First-principles data

According to DFT (r2SCAN), AlB2-type ZrB2 [P6/mmm] has a Drude plasma energy ħΩ_p of 4.56 eV, an RMS Fermi velocity of 9.55 ×10⁵ m/s, a ρ·λ of 23.1 ×10⁻¹⁶ Ω m², a lowest free-carrier plasma energy of 4.44 eV, a plasma frequency along the direction where it is highest of 4.61 eV and a ρ × λ (best axis) of 22.5 ×10⁻¹⁶ Ω m². According to DFT (r2SCAN), TiCrGaC [P-6m2] has a Drude plasma energy ħΩ_p of 3.00 eV, an RMS Fermi velocity of 4.01 ×10⁵ m/s, a ρ·λ of 23.6 ×10⁻¹⁶ Ω m², a lowest free-carrier plasma energy of 1.67 eV, a plasma frequency along the direction where it is highest of 3.47 eV and a ρ × λ (best axis) of 17.5 ×10⁻¹⁶ Ω m².